Calculated properties

Formula	Symmetry	Method	Formation energy [eV/atom]	expt.
Cu2TiS4	P-3m1, no. 164	r²SCAN	-0.80	-
NiAs-type IrSn	P63/mmc	r²SCAN	-0.25	-
Tl2SiCl6	Fm-3m	r2SCAN+rVV10	-1.34	-
CuBe2B	Fm-3m, no. 225	r²SCAN	0.33	-
TaAs2S2	R3m	r2SCAN+D3	-0.70	-
strontium cyanate (SrC2O2N2)	R3c, no. 161	r²SCAN	-1.37	-
TiMoBAs	P-3m1, no. 164	r²SCAN	-0.58	-
K2O	P-3m1	r2SCAN+rVV10	-1.10	K2O (Fm-3m): formation enthalpy -361.5 kJ/mol (constant-enthalpy free-energy fit from 298 K)
InCr3O6	R3, no. 146	r2SCAN+U+rVV10	-2.23	-
K2PbS2	P-3m1, no. 164	r2SCAN+rVV10	-0.94	-
NaCaBO3	C2/m	r²SCAN	-2.73	-
KBaInBr4	Cc, no. 9	r2SCAN+rVV10	-1.85	-
LiLaSiS4	Ama2, no. 40	r2SCAN+rVV10	-1.65	-
MgTa2O3N2	Cmcm, no. 63	r²SCAN	-2.34	-
Ir4HgP12	Im-3	r²SCAN	-0.63	-
BaCa2Bi2	P-3m1	r2SCAN+rVV10	-1.13	-
Sr2LaP2	P-3m1, no. 164	optB86b-vdW	-1.17	-
Ga2Se3	C2221	HSE	-0.68	Ga2Se3 (phase not stated): formation enthalpy -406 kJ/mol (298 K, emf cell)
W2SiP	P-6m2, no. 187	r²SCAN	-0.26	-
CuTh2Te6	P21/m, no. 11	r2SCAN+rVV10	-1.01	-
YbPdAl	Cmcm, no. 63	r²SCAN	-0.81	-
thallium pyrovanadate (Tl4V2O7)	P-3m1, no. 164	r²SCAN	-1.87	-
mercuric iodide (HgI2)	P-3m1, no. 164	r2SCAN+D4	-0.30	HgI2 (α (red, tetragonal), P42/nmc): formation enthalpy -105.4 kJ/mol, or -0.3641 eV/atom (298.15 K)
Y3MgRu2	P4/mmm, no. 123	r²SCAN	-0.30	-
Rb2AgPdCl5	Cmmm	HSE	-1.27	-
AuGaO3	Pmma, no. 51	r2SCAN+rVV10	-1.04	-
Cs6Te2ClF	Fm-3m, no. 225	r2SCAN+rVV10	-1.76	-
ZnGa4P4S	Imm2, no. 44	r²SCAN	-0.59	-
SrOs2Si2	I4/mmm	GGA-PBE	-0.45	-
LiNbO3-type LiUO3	-	r2SCAN+U	-3.17	formation enthalpy -1522.3 kJ/mol (298.15 K, solution calorimetry)
RbIn2BrCl2	Immm, no. 71	optB86b-vdW	-1.24	-
CsTiOF3	P31m, no. 157	r2SCAN+rVV10	-3.48	-